{"formula": "amorphous multicomponent oxide with In, Ga and Zn cations in a mole ratio of 1:3:2", "case": "Zn atom (neighbours O at 2.02, 2.02, 2.08, 2.13 and 2.37 Å; nearest metal Ga at 2.81 Å), defect-free quenched configuration #5", "xc": "r²SCAN", "remark": "not checked against measurements; a learned potential made the glass", "initial-state zinc 1s core-electron binding energy minus its mean value in the film without defects [eV]": 0.37}
{"formula": "amorphous Ga-Zn-O with Ga:Zn = 1:5", "case": "Zn atom (with a share of the trapped electrons; neighbours O at 2.02, 2.06 and 2.17 Å; nearest metal Zn at 2.51 Å; 3.29 Å from the defect) at an O vacancy holding one H (charge -1; as H on metal; the missing O was bonded to 4 Zn; nearest metals Zn at 1.8 Å, Zn at 1.8 Å, Zn at 2.2 Å, Zn at 2.7 Å and Zn at 3.3 Å)", "xc": "r²SCAN", "remark": "not checked against measurements; a learned potential made the glass; metals trap two of the electrons, and in HSE06 such forms are almost never as stable as charge +1; without the cell's charged background, about 0.2 eV higher per unit of positive charge; with the core hole its sign may differ", "initial-state zinc 1s core-electron binding energy minus its mean value in the film without defects [eV]": 0.62, "initial-state Zn 1s core-level binding energy shift relative to the same atom in the defect-free structure [eV]": 0.60}
{"formula": "amorphous In-Zn oxide (In:Zn = 1:3)", "case": "Zn atom (bonded to 4 O; 3.56 Å from the defect) at an O vacancy (charge +2; the missing O was bonded to 1 In and 3 Zn; nearest metals Zn at 1.9 Å, In at 2.6 Å, Zn at 2.7 Å, Zn at 2.7 Å and Zn at 3.1 Å)", "xc": "r²SCAN", "remark": "not checked against measurements; a learned potential made the glass; without the cell's charged background, about 0.2 eV higher per unit of positive charge; with the core hole its sign may differ", "initial-state zinc 1s core-electron binding energy minus its mean value in the film without defects [eV]": -0.07, "initial-state Zn 1s core-level binding energy shift relative to the same atom in the defect-free structure [eV]": 0.08}
{"formula": "amorphous In-Ga-Zn oxide (In:Ga:Zn = 4:2:3)", "case": "Zn atom (bonded to 5 O; 3.90 Å from the defect) at interstitial H (charge -1; as H on metal; nearest metals Zn at 1.7 Å, Zn at 1.8 Å, In at 2.4 Å, In at 3.2 Å and Ga at 3.2 Å)", "xc": "r²SCAN", "remark": "not checked against measurements; a learned potential made the glass; usually not the lowest form at this charge; includes a lasting rearrangement of the glass; without the cell's charged background, about 0.2 eV higher per unit of positive charge; with the core hole its sign may differ", "initial-state zinc 1s core-electron binding energy minus its mean value in the film without defects [eV]": 0.06, "initial-state Zn 1s core-level binding energy shift relative to the same atom in the defect-free structure [eV]": 0.08}
{"formula": "amorphous multicomponent oxide with In, Ga and Zn cations in a mole ratio of 3:1:2", "case": "Zn atom (bonded to 4 O; 3.79 Å from the defect) at an O vacancy holding one H (charge +1; as H on metal; the missing O was bonded to 2 In and 1 Ga; nearest metals In at 2.0 Å, In at 2.4 Å, Ga at 2.4 Å, Ga at 3.2 Å and Zn at 3.5 Å)", "xc": "r²SCAN", "remark": "not checked against measurements; a learned potential made the glass; without the cell's charged background, about 0.2 eV higher per unit of positive charge; with the core hole its sign may differ", "initial-state zinc 1s core-electron binding energy minus its mean value in the film without defects [eV]": 0.11, "initial-state Zn 1s core-level binding energy shift relative to the same atom in the defect-free structure [eV]": 0.01}
{"formula": "amorphous multicomponent oxide with In, Ga and Zn cations in a mole ratio of 3:1:1", "case": "Zn atom (neighbours O at 1.96, 2.03, 2.03 and 2.04 Å; nearest metal Zn at 3.12 Å), defect-free quenched configuration #4", "xc": "r²SCAN", "remark": "not checked against measurements; a learned potential made the glass", "initial-state zinc 1s core-electron binding energy minus its mean value in the film without defects [eV]": 0.10}
{"formula": "amorphous Ga-Zn-O with Ga:Zn = 1:2", "case": "Zn atom (bonded to 4 O; 3.71 Å from the defect) at interstitial H (charge -1; as a hydroxyl; nearest metals Ga at 2.3 Å, Ga at 2.5 Å, Ga at 2.6 Å, Zn at 3.1 Å and Zn at 3.1 Å)", "xc": "r²SCAN", "remark": "not checked against measurements; a learned potential made the glass; metals trap two of the electrons, and in HSE06 such forms are almost never as stable as charge +1; without the cell's charged background, about 0.2 eV higher per unit of positive charge; with the core hole its sign may differ", "initial-state zinc 1s core-electron binding energy minus its mean value in the film without defects [eV]": -0.01, "initial-state Zn 1s core-level binding energy shift relative to the same atom in the defect-free structure [eV]": -0.12}
{"formula": "amorphous In-Ga-Zn oxide (In:Ga:Zn = 1:3:6)", "case": "Zn atom (bonded to 4 O; 2.85 Å from the defect) at interstitial H (charge +1; as a hydroxyl; nearest metals Zn at 2.4 Å, Ga at 2.5 Å, Zn at 2.6 Å, Zn at 2.8 Å and Zn at 2.9 Å)", "xc": "r²SCAN", "remark": "not checked against measurements; a learned potential made the glass; without the cell's charged background, about 0.2 eV higher per unit of positive charge; with the core hole its sign may differ", "initial-state zinc 1s core-electron binding energy minus its mean value in the film without defects [eV]": 0.17, "initial-state Zn 1s core-level binding energy shift relative to the same atom in the defect-free structure [eV]": 0.04}
{"formula": "amorphous multicomponent oxide with In, Ga and Zn cations in a mole ratio of 5:1:3", "case": "Zn atom (bonded to 3 O and 1 H; to 4 O without the defect; 1.65 Å from the defect) at an O vacancy holding one H (charge -1; as H on metal; the missing O was bonded to 1 Ga and 2 Zn; nearest metals Zn at 2.0 Å, Zn at 2.0 Å, Ga at 2.1 Å, In at 2.6 Å and Ga at 3.3 Å)", "xc": "r²SCAN", "remark": "not checked against measurements; a learned potential made the glass; metals trap two of the electrons, and in HSE06 such forms are almost never as stable as charge +1; without the cell's charged background, about 0.2 eV higher per unit of positive charge; with the core hole its sign may differ", "initial-state zinc 1s core-electron binding energy minus its mean value in the film without defects [eV]": 0.81, "initial-state Zn 1s core-level binding energy shift relative to the same atom in the defect-free structure [eV]": 0.57}
{"formula": "amorphous multicomponent oxide with In, Ga and Zn cations in a mole ratio of 2:1:3", "case": "Zn atom (bonded to 4 O; to 5 O without the defect; 3.66 Å from the defect) at interstitial H (charge +1; as a hydroxyl; nearest metals Zn at 2.3 Å, In at 2.3 Å, Zn at 2.4 Å, Ga at 2.7 Å and Zn at 3.0 Å)", "xc": "r²SCAN", "remark": "not checked against measurements; a learned potential made the glass; without the cell's charged background, about 0.2 eV higher per unit of positive charge; with the core hole its sign may differ", "initial-state zinc 1s core-electron binding energy minus its mean value in the film without defects [eV]": -0.18, "initial-state Zn 1s core-level binding energy shift relative to the same atom in the defect-free structure [eV]": 0.07}
{"formula": "low-density a-InGaZnO₄ (ρ = 5.53 g/cm³)", "case": "Zn atom (bonded to 4 O; 3.18 Å from the defect) at an O vacancy holding one H (charge -1; as H on metal; the missing O was bonded to 1 Ga and 2 Zn; nearest metals Ga at 1.6 Å, Zn at 2.4 Å, Zn at 2.8 Å, Zn at 3.3 Å and Ga at 3.3 Å)", "xc": "r²SCAN", "remark": "not checked against measurements; a learned potential made the glass; metals trap two of the electrons, and in HSE06 such forms are almost never as stable as charge +1; without the cell's charged background, about 0.2 eV higher per unit of positive charge; with the core hole its sign may differ", "initial-state zinc 1s core-electron binding energy minus its mean value in the film without defects [eV]": 0.37, "initial-state Zn 1s core-level binding energy shift relative to the same atom in the defect-free structure [eV]": -0.03}
{"formula": "amorphous In-Zn-O with In:Zn = 1:5", "case": "Zn atom (bonded to 4 O; 3.23 Å from the defect) at interstitial H (charge -1; as H on metal; nearest metals Zn at 1.6 Å, In at 2.1 Å, Zn at 2.6 Å, Zn at 3.2 Å and Zn at 3.2 Å)", "xc": "r²SCAN", "remark": "not checked against measurements; a learned potential made the glass; usually not the lowest form at this charge; without the cell's charged background, about 0.2 eV higher per unit of positive charge; with the core hole its sign may differ", "initial-state zinc 1s core-electron binding energy minus its mean value in the film without defects [eV]": 0.25, "initial-state Zn 1s core-level binding energy shift relative to the same atom in the defect-free structure [eV]": -0.02}
{"formula": "amorphous multicomponent oxide with In, Ga and Zn cations in a mole ratio of 10:1:1", "case": "Zn atom (bonded to 4 O; 3.88 Å from the defect) at an O vacancy (charge +2; the missing O was bonded to 3 In; nearest metals In at 1.9 Å, In at 2.2 Å, In at 2.6 Å, In at 3.5 Å and In at 3.7 Å)", "xc": "r²SCAN", "remark": "not checked against measurements; a learned potential made the glass; the structure isn't a minimum in HSE06; includes a lasting rearrangement of the glass; without the cell's charged background, about 0.2 eV higher per unit of positive charge; with the core hole its sign may differ", "initial-state zinc 1s core-electron binding energy minus its mean value in the film without defects [eV]": -0.71, "initial-state Zn 1s core-level binding energy shift relative to the same atom in the defect-free structure [eV]": -0.42}
{"formula": "amorphous In-Zn-O with In:Zn = 1:2", "case": "Zn atom (bonded to 5 O; to 4 O without the defect; 2.77 Å from the defect) at interstitial H (charge -1; as H on metal; nearest metals Zn at 1.6 Å, In at 2.0 Å, Zn at 2.3 Å, Zn at 2.8 Å and In at 3.3 Å)", "xc": "r²SCAN", "remark": "not checked against measurements; a learned potential made the glass; usually not the lowest form at this charge; without the cell's charged background, about 0.2 eV higher per unit of positive charge; with the core hole its sign may differ", "initial-state zinc 1s core-electron binding energy minus its mean value in the film without defects [eV]": -0.28, "initial-state Zn 1s core-level binding energy shift relative to the same atom in the defect-free structure [eV]": -0.40}
{"formula": "amorphous multicomponent oxide with In, Ga and Zn cations in a mole ratio of 1:1:4", "case": "Zn atom (neighbours O at 1.92, 1.96, 1.97 and 2.08 Å; nearest metal In at 2.89 Å; 2.33 Å from the defect) at interstitial H (charge +1; as a hydroxyl; nearest metals Zn at 2.3 Å, Zn at 2.4 Å, Zn at 2.5 Å, Zn at 2.6 Å and In at 2.7 Å)", "xc": "r²SCAN", "remark": "not checked against measurements; a learned potential made the glass; without the cell's charged background, about 0.2 eV higher per unit of positive charge; with the core hole its sign may differ", "initial-state zinc 1s core-electron binding energy minus its mean value in the film without defects [eV]": 0.16, "initial-state Zn 1s core-level binding energy shift relative to the same atom in the defect-free structure [eV]": 0.47}
{"formula": "amorphous multicomponent oxide with In, Ga and Zn cations in a mole ratio of 1:1:2", "case": "Zn atom (bonded to 4 O; 3.99 Å from the defect) at an O vacancy (charge 0; the missing O was bonded to 1 In, 1 Ga and 2 Zn; nearest metals Zn at 1.6 Å, Zn at 1.7 Å, In at 2.1 Å, Ga at 2.9 Å and Ga at 3.7 Å)", "xc": "r²SCAN", "remark": "not checked against measurements; a learned potential made the glass; includes a lasting rearrangement of the glass; with the core hole its sign may differ", "initial-state zinc 1s core-electron binding energy minus its mean value in the film without defects [eV]": -0.06, "initial-state Zn 1s core-level binding energy shift relative to the same atom in the defect-free structure [eV]": 0.19}
{"formula": "amorphous multicomponent oxide with In, Ga and Zn cations in a mole ratio of 2:1:1", "case": "Zn atom (bonded to 4 O; 3.35 Å from the defect) at an O vacancy holding one H (charge +1; as H on metal; the missing O was bonded to 1 Ga and 2 Zn; nearest metals Ga at 1.9 Å, Zn at 2.0 Å, Zn at 2.8 Å, Zn at 3.0 Å and Zn at 3.3 Å)", "xc": "r²SCAN", "remark": "not checked against measurements; a learned potential made the glass; without the cell's charged background, about 0.2 eV higher per unit of positive charge; with the core hole its sign may differ", "initial-state zinc 1s core-electron binding energy minus its mean value in the film without defects [eV]": -0.22, "initial-state Zn 1s core-level binding energy shift relative to the same atom in the defect-free structure [eV]": 0.14}
{"formula": "amorphous multicomponent oxide with In, Ga and Zn cations in a mole ratio of 5:1:6", "case": "Zn atom (bonded to 5 O; 2.96 Å from the defect) at interstitial H (charge -1; as H on metal; nearest metals In at 1.9 Å, In at 1.9 Å, In at 2.8 Å, Zn at 3.0 Å and Zn at 3.2 Å)", "xc": "r²SCAN", "remark": "not checked against measurements; a learned potential made the glass; usually not the lowest form at this charge; without the cell's charged background, about 0.2 eV higher per unit of positive charge; with the core hole its sign may differ", "initial-state zinc 1s core-electron binding energy minus its mean value in the film without defects [eV]": 0.23, "initial-state Zn 1s core-level binding energy shift relative to the same atom in the defect-free structure [eV]": 0.38}
{"formula": "amorphous Ga-Zn-O with Ga:Zn = 5:1", "case": "Zn atom (bonded to 4 O; 3.50 Å from the defect) at interstitial H (charge -1; as H on metal; nearest metals Ga at 1.6 Å, Ga at 2.5 Å, Ga at 2.8 Å, Ga at 3.0 Å and Ga at 3.3 Å)", "xc": "r²SCAN", "remark": "not checked against measurements; a learned potential made the glass; usually not the lowest form at this charge; without the cell's charged background, about 0.2 eV higher per unit of positive charge; with the core hole its sign may differ", "initial-state zinc 1s core-electron binding energy minus its mean value in the film without defects [eV]": -0.60, "initial-state Zn 1s core-level binding energy shift relative to the same atom in the defect-free structure [eV]": -0.30}
{"formula": "amorphous multicomponent oxide with In, Ga and Zn cations in a mole ratio of 2:1:2", "case": "Zn atom (bonded to 4 O; to 5 O without the defect; 2.87 Å from the defect) at interstitial H (charge +1; as a hydroxyl; nearest metals Ga at 2.3 Å, Zn at 2.5 Å, In at 2.5 Å, Ga at 2.6 Å and Zn at 2.9 Å)", "xc": "r²SCAN", "remark": "not checked against measurements; a learned potential made the glass; without the cell's charged background, about 0.2 eV higher per unit of positive charge; with the core hole its sign may differ", "initial-state zinc 1s core-electron binding energy minus its mean value in the film without defects [eV]": 0.05, "initial-state Zn 1s core-level binding energy shift relative to the same atom in the defect-free structure [eV]": 0.09}
{"formula": "amorphous multicomponent oxide with In, Ga and Zn cations in a mole ratio of 1:2:1", "case": "Zn atom (bonded to 4 O; to 5 O without the defect; 3.59 Å from the defect) at an O vacancy holding one H (charge -1; as H on metal; the missing O was bonded to 1 In and 2 Ga; nearest metals Ga at 1.9 Å, In at 2.5 Å, Ga at 2.7 Å, In at 3.0 Å and In at 3.6 Å)", "xc": "r²SCAN", "remark": "not checked against measurements; a learned potential made the glass; metals trap two of the electrons, and in HSE06 such forms are almost never as stable as charge +1; includes a lasting rearrangement of the glass; without the cell's charged background, about 0.2 eV higher per unit of positive charge; with the core hole its sign may differ", "initial-state zinc 1s core-electron binding energy minus its mean value in the film without defects [eV]": 0.42, "initial-state Zn 1s core-level binding energy shift relative to the same atom in the defect-free structure [eV]": 0.40}
{"formula": "amorphous multicomponent oxide with In, Ga and Zn cations in a mole ratio of 3:2:1", "case": "Zn atom (bonded to 4 O; 3.84 Å from the defect) at an O vacancy holding one H (charge -1; as H on metal; the missing O was bonded to 2 In and 2 Ga; nearest metals Ga at 2.0 Å, In at 2.1 Å, In at 2.2 Å, Ga at 2.2 Å and In at 3.5 Å)", "xc": "r²SCAN", "remark": "not checked against measurements; a learned potential made the glass; metals trap two of the electrons, and in HSE06 such forms are almost never as stable as charge +1; without the cell's charged background, about 0.2 eV higher per unit of positive charge; with the core hole its sign may differ", "initial-state zinc 1s core-electron binding energy minus its mean value in the film without defects [eV]": 0.26, "initial-state Zn 1s core-level binding energy shift relative to the same atom in the defect-free structure [eV]": 0.00}